Relaxed structures from a DFT study of Hf on Al's site next to Sc on Al's site in AlN (P63mc)

They can include metastable forms, forms that only their symmetry keeps from distorting, and reference structures, such as a clean host or a free molecule. Many lattices were held, and may come from another functional. Learned potentials proposed many of the starting structures, and made any amorphous part.

A supercell with the defect (78 Al, 1 Hf, 80 N and 1 Sc atoms, charge -1, net moment 2 μB), relaxed in HSE06:
160
Lattice="-12.4285 0 0 6.2142 -5.3817 9.9579 -1.5536 13.4542 0" pbc="T T T"
Al -9.331 1.81 0.018
Al -6.201 1.84 0.003
Al -10.886 4.489 0
Al -12.451 7.147 0.002
Al -9.315 7.156 0
Al -6.206 7.16 0.005
Al -7.763 9.847 0.016
Al -4.663 9.865 0.001
Al -6.181 12.543 0.004
Al -3.121 12.561 0.004
N -11.083 -0.79 1.85
N -10.894 9.618 1.847
N -4.597 -0.896 1.902
N -1.584 -0.889 1.902
N -9.322 1.808 1.926
N -3.108 1.798 1.897
N -0.027 1.834 1.892
N -6.17 1.861 1.903
N -10.882 4.483 1.901
N -7.759 4.478 1.903
N -4.643 4.508 1.903
N -1.569 4.483 1.898
N -9.301 7.128 1.898
N -0.032 7.12 1.904
N -6.207 7.164 1.909
N -3.107 7.179 1.901
N -7.759 9.856 1.926
N -4.656 9.861 1.91
N -1.556 9.865 1.904
N -7.502 -0.738 2.096
Hf -10.829 11.681 2.152
Al -10.911 0.947 2.49
Al -4.66 0.896 2.486
Al -1.558 0.902 2.484
Al -7.712 0.995 2.543
Al -9.324 3.602 2.496
Al -6.191 3.621 2.496
Al -3.11 3.583 2.487
Al -0.012 3.606 2.488
Al -10.879 6.272 2.484
Al -7.756 6.261 2.493
Al -4.649 6.287 2.501
Al -1.577 6.261 2.502
Al -9.301 8.912 2.49
Al -0.034 8.903 2.494
Al -6.206 8.958 2.496
Al -3.107 8.964 2.496
Al -7.666 11.661 2.544
Al -4.646 11.657 2.501
Al -1.612 11.665 2.501
N -9.307 -1.787 4.393
N -6.165 -1.812 4.439
N -3.093 -1.793 4.398
N -0.003 -1.793 4.395
N -4.658 0.896 4.393
N -1.55 0.897 4.388
N 1.551 0.912 4.391
N -7.76 0.953 4.438
N -9.326 3.604 4.396
N -6.208 3.603 4.395
N -3.107 3.582 4.386
N -0.001 3.592 4.387
N -7.766 6.277 4.391
N -4.653 6.282 4.406
N -1.567 6.278 4.408
N 1.55 6.279 4.384
N -9.316 8.961 4.387
N -6.207 8.962 4.392
N -3.104 8.961 4.404
N -0.005 8.962 4.387
Al -7.75 -0.885 4.924
Al -4.64 -0.895 5.003
Al -1.547 -0.896 4.99
Al 1.57 -0.896 4.959
Al -9.326 1.81 4.99
Al -6.199 1.809 4.996
Al -3.105 1.788 4.976
Al -0.002 1.798 4.983
Al -7.767 4.486 4.983
Al -4.654 4.483 4.981
Al -1.555 4.477 4.976
Al 1.548 4.49 4.983
Al -9.325 7.173 4.976
Al -6.217 7.175 4.979
Al -3.111 7.175 5.025
Al 0.001 7.175 4.977
Al -7.763 9.857 4.987
Al -4.661 9.869 4.977
Al -1.546 9.869 4.977
Al 1.557 9.877 4.959
N -6.222 -3.591 6.881
N -3.117 -3.577 6.862
N 0.013 -3.579 6.865
N 3.106 -3.591 6.87
N -7.761 -0.892 6.857
N -4.651 -0.892 6.896
N -1.55 -0.9 6.887
N 1.558 -0.89 6.867
N -6.206 1.789 6.886
N -3.103 1.78 6.873
N 0 1.792 6.881
N 3.101 1.802 6.888
N -7.771 4.483 6.878
N -4.66 4.461 6.87
N -1.55 4.465 6.86
N 1.548 4.484 6.883
N -9.331 7.176 6.868
N -6.233 7.182 6.868
N 0.008 7.179 6.863
N -3.121 7.169 6.956
Al 3.115 -1.79 7.44
Al -6.218 -1.788 7.453
Al -3.105 -1.794 7.485
Al 0.013 -1.787 7.467
Al -7.769 0.892 7.453
Al -4.658 0.898 7.478
Al -1.55 0.893 7.473
Al 1.555 0.897 7.467
Al -6.223 3.577 7.471
Al -3.098 3.575 7.456
Al -0.001 3.582 7.483
Al 3.103 3.592 7.477
Al -4.718 6.245 7.483
Al -7.784 6.279 7.464
Al -1.52 6.253 7.464
Al 1.552 6.279 7.472
Al -6.218 8.98 7.456
Al -3.107 9.016 7.466
Al 0 8.969 7.465
Al 3.101 8.968 7.464
N -4.676 -4.45 9.344
N -1.55 -4.285 9.317
N -3.087 3.552 9.343
N -4.895 6.139 9.341
N -1.391 6.179 9.314
N -7.825 6.277 9.348
N 1.55 -4.487 9.37
N 4.653 -4.481 9.367
N -6.224 -1.782 9.359
N -3.123 -1.768 9.382
N 0.026 -1.754 9.364
N 3.106 -1.797 9.355
N -4.666 0.899 9.377
N -1.546 0.888 9.37
N 1.563 0.9 9.367
N 4.645 0.882 9.358
N -6.255 3.531 9.355
N 0.012 3.556 9.382
N 3.105 3.588 9.374
N 1.575 6.273 9.363
Al -6.227 -3.572 9.949
Al -4.673 4.389 9.92
Al 4.663 4.49 9.95
Al -6.294 7.212 9.921
Sc -3.122 7.169 9.925
Al 3.101 -3.586 9.953
Al -1.55 -0.904 9.957
Al 1.57 -0.883 9.956
Al 4.651 -0.901 9.95
Al 3.109 1.797 9.953

A supercell with the defect (78 Al, 1 Hf, 80 N and 1 Sc atoms, charge -1), relaxed in HSE06:
160
Lattice="-12.4285 0 0 6.2142 -5.3817 9.9579 -1.5536 13.4542 0" pbc="T T T"
Al -9.291 1.691 0.008
Al -10.87 4.465 0
Al -7.767 4.461 0.001
Al -4.642 4.507 0.005
Al -1.576 4.506 0.001
Al -12.441 7.137 0
Al -9.311 7.14 0.003
Al -6.21 7.157 0.003
Al -3.115 7.175 0
Hf -12.341 12.702 0.005
N -4.652 -0.895 1.897
N -1.556 -0.894 1.893
N -6.204 1.802 1.902
N -3.105 1.792 1.9
N -0.005 1.805 1.904
N -10.883 4.491 1.905
N -7.761 4.492 1.906
N -4.652 4.491 1.91
N -1.558 4.49 1.903
N -9.321 7.17 1.905
N -6.209 7.17 1.906
N -3.108 7.174 1.904
N -0.006 7.17 1.902
N -10.877 9.869 1.894
N -7.764 9.861 1.902
N -4.66 9.867 1.901
N -1.556 9.868 1.897
N -9.32 1.83 1.956
N -10.904 -0.876 2.056
N -7.735 -0.89 2.072
Al -7.771 0.917 2.527
Al -4.662 0.894 2.49
Al -1.553 0.896 2.492
Al -9.321 3.61 2.496
Al -6.213 3.59 2.484
Al -3.103 3.583 2.485
Al -0.002 3.6 2.496
Al -10.879 6.28 2.487
Al -7.764 6.28 2.491
Al -4.658 6.282 2.5
Al -1.557 6.281 2.495
Al -9.322 8.972 2.479
Al -6.214 8.967 2.483
Al -3.107 8.968 2.483
Al 0.001 8.971 2.479
Al -10.852 11.671 2.534
Al -7.744 11.657 2.512
Al -4.662 11.666 2.48
Al -1.589 11.651 2.524
Al -10.865 0.952 2.553
N -9.327 -1.803 4.426
N -6.191 -1.795 4.41
N -3.102 -1.785 4.377
N -0.016 -1.792 4.408
N -7.767 0.922 4.426
N -4.658 0.894 4.393
N -1.55 0.894 4.394
N 1.55 0.921 4.435
N -9.325 3.609 4.402
N -6.216 3.584 4.376
N -3.099 3.577 4.375
N -0.001 3.592 4.394
N -7.765 6.283 4.393
N -4.659 6.28 4.405
N -1.557 6.279 4.393
N 1.55 6.281 4.385
N -9.327 8.97 4.376
N -6.215 8.97 4.384
N -3.102 8.969 4.382
N 0.004 8.968 4.374
Al -4.657 4.464 4.949
Al -7.761 -0.892 4.96
Al -4.65 -0.9 4.993
Al -1.56 -0.898 4.998
Al 1.548 -0.892 4.979
Al -9.318 1.817 4.996
Al -6.208 1.796 4.989
Al -3.106 1.788 4.981
Al -0.009 1.802 5
Al -7.763 4.483 4.972
Al -1.557 4.481 4.977
Al 1.55 4.492 4.986
Al -9.327 7.179 4.968
Al -6.218 7.182 4.983
Al -3.102 7.181 4.991
Al 0 7.18 4.972
Al -7.778 9.871 4.961
Al -4.658 9.877 4.953
Al -1.542 9.869 4.965
Al 1.551 9.861 4.986
N -6.247 -3.569 6.841
N -3.106 -3.572 6.832
N 0.035 -3.57 6.838
N -4.658 4.431 6.821
N 3.106 -3.59 6.881
N -7.774 -0.89 6.869
N -4.653 -0.904 6.891
N -1.555 -0.904 6.893
N 1.556 -0.888 6.879
N -6.208 1.78 6.884
N -3.103 1.776 6.878
N -0.006 1.792 6.893
N 3.105 1.803 6.891
N -7.76 4.466 6.863
N -1.559 4.467 6.865
N 1.548 4.485 6.885
N -9.332 7.179 6.861
N -6.227 7.191 6.892
N -3.102 7.184 6.897
N 0.005 7.181 6.861
Al -4.665 6.221 7.397
Al -7.792 6.257 7.447
Al -6.23 9.03 7.399
Al -3.086 9.024 7.426
Al -6.225 -1.783 7.459
Al -3.104 -1.807 7.505
Al 0.011 -1.791 7.473
Al 3.107 -1.791 7.459
Al -7.772 0.897 7.463
Al -4.657 0.887 7.477
Al -1.553 0.887 7.482
Al 1.555 0.9 7.47
Al -6.21 3.573 7.468
Al -3.106 3.571 7.465
Al -0.005 3.587 7.481
Al 3.106 3.593 7.476
Al -1.533 6.261 7.47
Al 1.549 6.281 7.47
Al 0 8.969 7.467
Al 3.104 8.969 7.463
N -4.724 6.014 9.214
N -4.781 -4.249 9.254
N -1.433 -4.238 9.251
N -7.881 6.194 9.308
N -1.432 6.194 9.32
N 1.574 -4.486 9.367
N 4.641 -4.485 9.367
N -3.108 -1.806 9.396
N 3.107 -1.793 9.369
N -6.252 -1.735 9.363
N 0.042 -1.738 9.372
N -4.66 0.882 9.376
N -1.546 0.877 9.378
N 1.561 0.901 9.37
N 4.64 0.896 9.366
N -6.245 3.521 9.368
N -3.086 3.531 9.366
N 0.011 3.554 9.376
N 3.088 3.567 9.373
N 1.553 6.272 9.365
Al -4.668 4.372 9.944
Al -1.54 4.467 9.948
Al 4.644 4.455 9.941
Al 0.007 7.162 9.948
Al 3.085 7.162 9.944
Sc -3.21 7.28 9.917
Al 3.103 -3.59 9.956
Al -6.293 -3.502 9.954
Al 0.064 -3.521 9.952
Al 1.547 4.481 9.951
